DFT results

SrMgZn (space group P4/nmm), (100) slab, 9.0 Å slab by DFT (PBEsol) → calculated band gap 0.0 eV
ScCuGe (space group P-62m), (10-10) slab, 5.6 Å slab by HSE06 hybrid DFT → work function 3.2 eV
Pd2CuSn (space group P4/mmm), neutral point defect Sn_Pd, vs. pure elements, 32 atoms/cell by DFT (PBEsol) (remark: doubtful) → formation energy 1.8 eV
Al2BPAs2 (space group P3m1) by r2SCAN-L (remark: doubtful: it includes the strain energy of another functional's geometry) → formation energy -0.2 eV/atom
CoAlSi (space group P21/m), neutral Co-on-Si antisite, 36-atom cell by r2SCAN+rVV10 (remark: doubtful: the average over energy may be far from the value at the Fermi level itself, and can even change the other way) → density of states within about 0.4 eV of the Fermi level 0.443 states/eV per atom
ordered Ga0.625Al0.375P0.625As0.375 (space group Pm), neutral point defect As_Al (site 2 of 3), supercell size: 32 atoms by r2SCAN meta-GGA → mean outward shift of the defect site's first shell of neighbours 0.094 Å, largest shift of a host atom 0.127 Å
altaite (lead telluride) by SevenNet-l3i5 (machine-learned potential) → formation energy -0.4 eV/atom [experiment: formation enthalpy -16.4 kcal/mol (298 K)]
WTiMo2Se8 (space group Pmm2), neutral point defect Mo_i, supercell size: 24 atoms by optB88-vdW (remark: doubtful: the average over energy may be far from the value at the Fermi level itself, and can even change the other way) → density of states within about 0.4 eV of the Fermi level 0.121 states/eV per atom
Y8ZnTe4Se3 (space group R-3m), neutral point defect Te_Y (next to 3 Se and 3 Te), vs. pure elements, 32 atoms/cell by r2SCAN+SOC (remark: doubtful: it includes the strain energy of another functional's geometry) → formation energy 2.2 eV
MgLaPt (space group P4/nmm), (100) slab, 8.4 Å slab by TM → calculated band gap 0.0 eV
RhPt2Ga2 (space group P-3m1), neutral point defect Rh_Ga, vs. pure elements, 45 atoms/cell by DFT (PBEsol) → formation energy 3.1 eV
Ba4In2O (space group P2_1/m), point defect S_O, 1 of 4 replaced by r2SCAN meta-GGA → density of states within about 0.4 eV of the Fermi level 0.704 states/eV per atom
Ta2TiSi3C6 (space group P3m1), point defect N_C (site 5 of 6), 1 of 18 replaced by DFT-LDA → density of states within about 0.4 eV of the Fermi level 0.324 states/eV per atom
Ti4SiN2 (space group Cmcm) by r2SCAN meta-GGA → formation energy -1.4 eV/atom
ordered BaSn0.5Si0.25Ge2.25 (space group Cm) by HSE06 hybrid DFT (remark: doubtful: it includes the strain energy of another functional's geometry) → formation energy -0.3 eV/atom
Sb7As (space group Fmm2) by N12-SX → calculated band gap 0.0 eV
In3Al3B2N8 (space group Cmm2), Sn substituting for In (site 2 of 2), 1 in 6 by r2SCAN+rVV10 → net spin moment of the cell 0.998 μB, largest spin moment on one atom 0.112 μB
ZrReS4, point defect Bi_Re in a sheet, 1 of 6 replaced by r2SCAN+SOC → density of states within about 0.4 eV of the Fermi level 0.334 states/eV per atom
La4CoTe2 (space group I4/mmm), (100) slab, 9.7 Å slab by PET-OMat-S (machine-learned potential) → surface energy 0.4 J/m2
Pd2TeSe6 (space group P-31m), (0001) slab, 4.8 Å slab by HISS → calculated smallest direct gap 1.040 eV
Mg4SiGe3P2As6 (space group P1) by r2SCAN meta-GGA → volume 24 Å³/atom
β-germanium nitride (space group P6_3/m), point defect Au_Ge, 1 of 18 replaced by DFT-LDA (remark: doubtful) → calculated widest gap near the Fermi level 0.801 eV
Sr2SiF8 (space group C2/m), (001) slab, 4.4 Å slab by HSE06 hybrid DFT → calculated smallest direct gap 8.272 eV
Cu3In (space group C2/m), point defect Ga_In, 1 of 8 replaced by HSE06 hybrid DFT → density of states within about 0.4 eV of the Fermi level 0.229 states/eV per atom
Ca4ZnCdSi2 (space group P4/mmm) by MS-PBEl → calculated band gap 0.0 eV
Ti3Sn2N5 (space group C2/m) by r2SCAN meta-GGA (remark: doubtful: it includes the strain energy of another functional's geometry) → formation energy -0.7 eV/atom
ZrPtSe2Te2 (space group P-3m1), point defect Cr_Pt, 1 of 4 replaced by HSE06 hybrid DFT → density of states within about 0.4 eV of the Fermi level 0.207 states/eV per atom, spin polarisation near the Fermi level 8.28 %, net spin moment of the cell 2.691 μB, largest spin moment on one atom 3.237 μB
CaAuInGa (space group Cmc21), (110) surface, 12.5 Å film by MS1 (remark: doubtful: it includes the strain energy of another functional's geometry) → surface energy 1.0 J/m2
RuFeIr4 (space group Pmmm), (110) slab, 6.5 Å slab by HSE06 hybrid DFT (remark: doubtful: it includes the strain energy of another functional's geometry) → surface energy 2.4 J/m2
NiRh7Pd2 (space group C2) by MACE-MPA-0 (machine-learned potential) → shear modulus (Hill average) 106.7 GPa, Young's modulus (Hill average) 278.1 GPa, highest zone-centre vibration of the computed cell 222.5 cm⁻¹, energy of mixing from Rh4Pd and Ni4Pd in the Immm structure 11.12 meV/atom, Poisson's ratio (Hill average) 0.303, longitudinal speed of sound in a polycrystal 5.694 km/s
Sr2Cu3O5 (space group Cmmm), point defect In_Cu (site 1 of 2), 1 of 12 replaced by r2SCAN meta-GGA → lattice constant a 3.948 Å, lattice constant b 19.67 Å, lattice constant c 3.456 Å, mean distance from the doped site to its 4 nearest neighbours 2.067 Å, change in volume per atom 2.072 %
Pt4Ag (space group R-3m), (10-11) slab, 9.5 Å slab by r2SCAN+D3(BJ)-ATM → work function 5.3 eV